Computed values

[DD-PBE0 on HSE06 geometries] wurtzite aluminum nitride (P6_3mc, no. 186), Y_Al-H_i associate, charge 0, spin 1/2, about Cs symmetry, nucleus: Al with 4 N at 1.88 to 1.89 Å, 3.9 Å from the atom with the most spin, mean of 2 alike (remark: this charge is never the stable one): ²⁷Al quadrupolar coupling constant = 1.61 MHz, N↑ − N↓ in the atom's Voronoi cell = 0.014 electrons